Simulation summary

Formula	Functional	Remark	Log10 of the forward rate constant in s⁻¹ (200 °C)	Log10 of the forward rate constant in s⁻¹ (300 °C)	Log10 of the forward rate constant in s⁻¹ (400 °C)	Log10 of the backward rate constant in s⁻¹ (300 °C, per site at unit coverages)	Log10 of the reaction probability per collision from the gas (300 °C)
reaction Cu(P(CH3)3)(Cp)* → Cu(P(CH3)3)* + (Cp)* on Cu(111)	harmonic transition-state theory on optB88-vdW//rev-vdW-DF2	the same calculation in rev-vdW-DF2 missed its lab check on barriers; no saddle, as the path falls straight to the products	11.0	11.2	11.3	9.6	0.0